Zr2Si3C5 (I-4m2) | MACE-MPA-0 (machine-learned potential) | min. optical phonon freq. at Γ (imag. as negative) 70.78 cm⁻¹
ZnAl4As4Se (R3m) | HSE | calculated bandgap energy 2.14 eV
Sn3ZnO4 (Amm2), -3% biaxial strain in the (001) plane, other dimensions held | HSE06+D3 | average nearest-neighbor distance ⟨dNN⟩ 2.066 Å | minimum distance from Zn to its nearest neighbors 1.972 Å | distance from Zn to its farthest first-shell neighbor 2.009 Å
Na₃H₂At (I4/mmm), +1% biaxial strain in the (001) plane | r2SCAN+rVV10 | strain energy 0.881 meV atom⁻¹ | mean biaxial stress (tension positive) 0.638 GPa
Hf2TaC2 (R-3m) | r2SCAN-L | heat of formation -0.81 eV per atom
TiSnPtSe₆ (titanium tin platinum selenide) (Cm) | r²SCAN | calculated Eg^dir 0.668 eV
intermetallic Y₃PtAl₃Sn₂ (P-62m) | MS-B86bl | volume per atom 22.0 Å³ per atom
FrBiBr6 (R-3) | r2SCANh+SOC | calculated Eg^dir 1.036 eV
intermetallic VGa (Cmmm) | PBEsol+DMFT | maximum PM-phase persistent d-shell moment 0.263 Bohr magnetons | max. d-shell μ_inst 1.848 Bohr magnetons | ratio of the quasiparticle effective mass to the band mass 1.350
LaSc₂InN (lanthanum scandium indium nitride) (P4/mmm) | r²SCAN | 300 K lattice-scattering resistivity in the basal plane 38.73 uOhm cm | ρph(300 K) along c 47.36 uOhm cm | EPC constant λ 0.274 | mean free path le of conduction electrons at 300 K 5.769 nm
Hf₄C₂SbP (P-6m2) | HSE | calculated bandgap energy 0.00 eV
Hf2W3 (R-3m) | PET-OMAD-S (machine-learned potential) | heat of formation 0.08 eV per atom